Calculated properties

[r²SCAN] brown phase BaNd2CuO5: compression modulus = 134 GPa
[r2SCANh] Br1 I4 K1 Sn2 (space group Cmcm, orthorhombic): cell volume per atom = 46.3 Å³/atom
[r²SCAN] Se4 Si1 Tb5 (space group I4/m, tetragonal): compression modulus = 81 GPa
[r²SCAN] Zr3GeN (space group Cmcm): net magnetization = 0.00 μB/atom